Computed values

Compound, Space group, Case, Theory, Result
silicon(IV) oxide, "P4_12_12, tetragonal", "low cristobalite, (001)[010] shear, all other stress components relaxed", r2SCAN, lowest Christoffel eigenvalue ρv² over all propagation directions at 6.1% shear strain 25.5 GPa
gallium(III) antimonide, "F-43m, cubic", "compressed along the [100] axis, cell otherwise free to relax", r2SCAN, minimum Christoffel stiffness over all directions and polarizations (14% strain in compression) 8.4 GPa